1. H_i in a-Al-Sn-Zn-O (Al:Sn:Zn = 1:2:4): HISS (remark: a learned potential made the glass; leaves out levels buried in the valence band) standard deviation across sites of the occupied Kohn–Sham hydrogen level, in the -1 charge state 0.35 eV
2. hydrogen interstitial in a-SnO2: DD-PBE0 (remark: a learned potential made the glass; leaves out levels buried in the valence band) standard deviation across sites of the occupied Kohn–Sham hydrogen level, in the -1 charge state 0.34 eV